Re3N (P-6m2) (r2SCAN structure) was studied in HSE06 + Boltzmann transport with a constant relaxation time (remark: the same calculation in r2SCAN missed its lab check on Hall coefficients for a constant mean free path), where its ordinary weak-field Hall coefficient at 295 K (negative if electron-like) (field along a) equals -0.041 ×10⁻¹⁰ m³/C, its ordinary weak-field Hall coefficient at 295 K (negative if electron-like) (field along c) equals -1.94 ×10⁻¹⁰ m³/C and its ordinary weak-field Hall coefficient at 295 K (negative if electron-like) (averaged over directions) equals -0.675 ×10⁻¹⁰ m³/C.
Within HSE06 + Boltzmann transport with a constant relaxation time, KB6 (Pm-3m, no. 221) (DFT-r2SCAN optimised crystal structure) (remark: the same calculation in r2SCAN missed its lab check on Hall coefficients for a constant mean free path) is found to have an ordinary weak-field Hall coefficient at 295 K (negative if electron-like) of 3.14 ×10⁻¹⁰ m³/C.